Computed values

[r2SCAN+U] LaMnF₇ (space group P2₁/c, #14): effective hole mass along a direction tilted 4° from the normal to the a–b plane = 40 m_e, effective mass of holes in the b direction = 46 m_e
[r2SCAN+rVV10] C8H24N4P4 (space group I41/a): effective mass of holes in the a–b plane = 3.5 m_e, effective mass of holes in the c direction = 42 m_e
[DFT-r2SCAN] Cs₂LiAlH₆ (space group P-3m1, #164): effective mass of holes in the a–b plane = 3.4 m_e, effective mass of holes in the c direction = 0.72 m_e
[DFT-r2SCAN] Ag6Cl5F (space group C2/m): effective hole mass m_h parallel to [10−1] = 0.76 m_e, effective mass of holes in the b direction = 1.4 m_e, effective hole mass m_h parallel to [101] = 3.0 m_e
[r2SCAN+rVV10] DyTlPo₂ (space group R-3m, #166): effective mass of holes in the a–b plane = 0.23 m_e, effective mass of holes in the c direction = 0.12 m_e
[r2SCAN+rVV10] Sr₄SnS₅ (space group I4, #79): effective mass of holes in the a–b plane = 12 m_e, effective mass of holes in the c direction = 0.23 m_e
[r2SCAN+rVV10] Rb₃Sc₃ZrSe₈ (space group R-3m, #166): effective mass of holes in the a–b plane = 0.39 m_e, effective mass of holes in the c direction = 11 m_e
[r2SCAN+rVV10] K2MnZr2S6 (space group C2/m): effective mass of holes in the b direction = 3.1 m_e, m_h* along a = 5.4 m_e